{"formula": "AgInTe2", "sg": "I-42d", "measured": "density 6.12 g/cm³ (chalcopyrite, X-ray), cohesive energy 2.68 eV per atom (heat of atomization)", "xc": "r2SCAN+rVV10", "ρ_calc [g cm⁻³]": 5.93, "signed distance to the hull of all other phases (positive above) [meV per atom]": -20, "cohesive energy [eV per atom]": 3.03}
{"formula": "Cs4GeO4", "sg": "P-1", "xc": "DFT (r2SCAN)", "ρ_calc [g cm⁻³]": 5.05, "signed distance to the hull of all other phases (positive above) [meV per atom]": -41, "cohesive energy [eV per atom]": 3.75}
{"formula": "BeCl4Ge", "sg": "P2_1/m, No. 11", "xc": "vdW-DF-cx", "ρ_calc [g cm⁻³]": 2.54, "signed distance to the hull of all other phases (positive above) [meV per atom]": 57}
{"formula": "Cd3SiO5", "sg": "P4/nmm", "xc": "r2SCAN+rVV10", "ρ_calc [g cm⁻³]": 6.42, "signed distance to the hull of all other phases (positive above) [meV per atom]": 4, "cohesive energy [eV per atom]": 4.50}
{"formula": "YThBi4", "sg": "P4mm", "xc": "r2SCAN+rVV10", "ρ_calc [g cm⁻³]": 10.33, "signed distance to the hull of all other phases (positive above) [meV per atom]": 80, "cohesive energy [eV per atom]": 4.13, "Fermi-level density of states [per eV per atom]": 0.56}
{"formula": "Al2MgTe4", "sg": "R-3m, No. 166", "xc": "vdW-DF3-opt2", "ρ_calc [g cm⁻³]": 4.51, "signed distance to the hull of all other phases (positive above) [meV per atom]": 32}
{"formula": "orthorhombic perovskite O3SnSr", "sg": "Pnma, No. 62", "measured": "density 6.434 g/cm³ (perovskite, from unit-cell volume)", "xc": "DFT (r2SCAN)", "ρ_calc [g cm⁻³]": 6.37, "signed distance to the hull of all other phases (positive above) [meV per atom]": -39, "cohesive energy [eV per atom]": 5.20}
{"formula": "PtPb4", "sg": "P4/nbm", "xc": "DFT (PBE)", "ρ_calc [g cm⁻³]": 11.94, "signed distance to the hull of all other phases (positive above) [meV per atom]": -23, "cohesive energy [eV per atom]": 3.58, "Fermi-level density of states [per eV per atom]": 0.55}
{"formula": "CdNi2SnY4", "sg": "I4/mcm, No. 140", "xc": "BEEF-vdW", "ρ_calc [g cm⁻³]": 5.99, "Fermi-level density of states [per eV per atom]": 1.18}
{"formula": "AlB2-type BaGa2", "sg": "P6/mmm, No. 191", "xc": "DFT (PBE)", "ρ_calc [g cm⁻³]": 5.20, "signed distance to the hull of all other phases (positive above) [meV per atom]": -34, "cohesive energy [eV per atom]": 2.86, "Fermi-level density of states [per eV per atom]": 0.70}
{"formula": "CaPtSc", "sg": "I4/mmm, No. 139", "xc": "DFT (r2SCAN)", "ρ_calc [g cm⁻³]": 6.47, "signed distance to the hull of all other phases (positive above) [meV per atom]": 62, "cohesive energy [eV per atom]": 4.81, "Fermi-level density of states [per eV per atom]": 0.64}
{"formula": "AcRuSn2", "sg": "Cmcm", "xc": "DFT (r2SCAN)", "ρ_calc [g cm⁻³]": 8.80, "signed distance to the hull of all other phases (positive above) [meV per atom]": 25, "cohesive energy [eV per atom]": 4.60, "Fermi-level density of states [per eV per atom]": 0.38}
{"formula": "InOSc3", "sg": "Pm-3m, No. 221", "xc": "DFT (r2SCAN)", "ρ_calc [g cm⁻³]": 5.06, "signed distance to the hull of all other phases (positive above) [meV per atom]": -25, "cohesive energy [eV per atom]": 5.08, "Fermi-level density of states [per eV per atom]": 0.65}
{"formula": "BCCe2N", "sg": "Cmcm, No. 63", "xc": "r2SCAN+rVV10", "ρ_calc [g cm⁻³]": 7.29, "signed distance to the hull of all other phases (positive above) [meV per atom]": 22, "cohesive energy [eV per atom]": 6.50, "Fermi-level density of states [per eV per atom]": 0.71}
{"formula": "BaLu2O4", "sg": "Fd-3m, No. 227", "xc": "DFT (r2SCAN)", "ρ_calc [g cm⁻³]": 7.81, "cohesive energy [eV per atom]": 6.68}
{"formula": "BrClTl", "sg": "I4_1, No. 80", "xc": "r2SCAN+rVV10", "ρ_calc [g cm⁻³]": 5.38, "signed distance to the hull of all other phases (positive above) [meV per atom]": 15, "cohesive energy [eV per atom]": 2.59}
{"formula": "Heusler Cu2InSc", "sg": "Fm-3m, No. 225", "xc": "DFT (r2SCAN)", "ρ_calc [g cm⁻³]": 7.40, "signed distance to the hull of all other phases (positive above) [meV per atom]": 10, "cohesive energy [eV per atom]": 3.91, "Fermi-level density of states [per eV per atom]": 0.35}
{"formula": "Ba2MoNaO6", "sg": "Fm-3m, No. 225", "xc": "r2SCAN+U", "ρ_calc [g cm⁻³]": 5.58, "signed distance to the hull of all other phases (positive above) [meV per atom]": 83, "Fermi-level density of states [per eV per atom]": 0.54}
{"formula": "BaSb2O6", "sg": "P-31m", "xc": "DFT (r2SCAN)", "ρ_calc [g cm⁻³]": 5.56, "signed distance to the hull of all other phases (positive above) [meV per atom]": -155, "cohesive energy [eV per atom]": 4.76}
{"formula": "Hg2O7Ta2", "sg": "Fd-3m, No. 227", "xc": "r2SCAN+rVV10", "ρ_calc [g cm⁻³]": 10.19, "signed distance to the hull of all other phases (positive above) [meV per atom]": -26, "cohesive energy [eV per atom]": 5.67}
{"formula": "CoGe3Y", "sg": "I4mm, No. 107", "xc": "DFT (r2SCAN)", "ρ_calc [g cm⁻³]": 6.95, "signed distance to the hull of all other phases (positive above) [meV per atom]": 31, "cohesive energy [eV per atom]": 4.57, "Fermi-level density of states [per eV per atom]": 0.30}
{"formula": "InNa3O8V2", "sg": "C2/m, No. 12", "xc": "DFT (r2SCAN)", "ρ_calc [g cm⁻³]": 3.71, "signed distance to the hull of all other phases (positive above) [meV per atom]": -27, "cohesive energy [eV per atom]": 5.06}
{"formula": "CF-type Al2CaO4", "measured": "Al2CaO4 (P21/c): density 2.98 g/cm³ (printed as relative density)", "xc": "DFT (r2SCAN)", "ρ_calc [g cm⁻³]": 3.99, "signed distance to the hull of all other phases (positive above) [meV per atom]": 31, "cohesive energy [eV per atom]": 6.24}
{"formula": "Al2EuGa2", "sg": "I4/mmm, No. 139", "xc": "DFT (r2SCAN)", "ρ_calc [g cm⁻³]": 5.75, "signed distance to the hull of all other phases (positive above) [meV per atom]": -48, "cohesive energy [eV per atom]": 3.50, "Fermi-level density of states [per eV per atom]": 0.29}